formula	symmetry	case	theory	result
Ti-Cu compound TiCu3	Pmmn	uniaxial [100] strain of -0.5%	r2SCAN	longest center-to-vertex distance in the Ti coordination polyhedron 2.699 Å; average transverse strain 0.122 %
B19 TiPt	Pmma	(001) plane strained biaxially by +1%	r2SCAN	longest center-to-vertex distance in the Ti coordination polyhedron 3.019 Å; lattice strain perpendicular to the (001) planes -0.742 %
AlGa3TiO8	Cm	at 15 GPa	r2SCAN	longest center-to-vertex distance in the Ti coordination polyhedron 1.971 Å; volumetric change -8.937 %
Ti-Nb-V-Fe compound Ti2NbV2Fe	C2/m	(100) plane strained biaxially by -4.5%	r2SCAN	longest center-to-vertex distance in the Ti coordination polyhedron 3.160 Å; lattice strain perpendicular to the (100) planes 4.880 %
C54 TiGe2	Fddd	uniaxial [001] strain of -1.5%	r2SCAN	longest center-to-vertex distance in the Ti coordination polyhedron 2.928 Å; average transverse strain 0.365 %
titanium telluride TiTe3	P21/m	under 8 GPa pressure	r2SCAN+D3(BJ)	longest center-to-vertex distance in the Ti coordination polyhedron 3.075 Å; volumetric change -12.76 %
titanium molybdenum silicide Ti3MoSi2	Fmm2	uniaxial [010] strain of +2%	r2SCAN	longest center-to-vertex distance in the Ti coordination polyhedron 3.278 Å; average transverse strain -0.452 %
ordered Be2Zr0.5Ti0.5	Immm	-	r2SCAN	longest center-to-vertex distance in the Ti coordination polyhedron 3.067 Å